r²SCAN run on As vacancy close to the GaAs(110)/HfO2 interface, site 0.9 Å inside GaAs from interface 1, where the upper (110) face of GaAs meets HfO2, with 3 Ga and 1 Hf nearest neighbours (remark: one site in one model; shallow levels aren't counted; includes a wider rearrangement of the stack; the defect moves or rebonds away from this site) finished: stable charge state at the VBM of GaAs = 1 e, q(EF = E_CBM), GaAs = -3 e
r²SCAN run on H-containing As vacancy near the interface of Al2O3 on an Ga-terminated GaAs(001) surface, 1.7 Å deep in GaAs, from interface 1 at its cation-terminated top (001) face bordering Al2O3 (remark: one site in one model; shallow levels aren't counted; the passivant doesn't stay bonded at the defect; includes a wider rearrangement of the stack; its depth differs with its charge) finished: stable charge state at the VBM of GaAs = 2 e, q(EF = E_CBM), GaAs = 0.00 e